First-principles data

Calculations on interstitial W in wurtzite GaN [P63mc] (charge +3, spin 1/2, about Cs symmetry, nucleus: Ga with 4 N at 1.88 to 2.10 Å and 1 Ga at 2.49 Å, 3.75 Å from the atom with the most spin, mean of 2 alike) with DD-PBE0 on HSE06 geometries (remark: the isotropic part lacks core polarization) yield an isotropic hyperfine parameter a(⁶⁹Ga) of 28.7 MHz and an axial hyperfine coupling constant b of ⁶⁹Ga (with A∥ = a + 2b) of 1.43 MHz.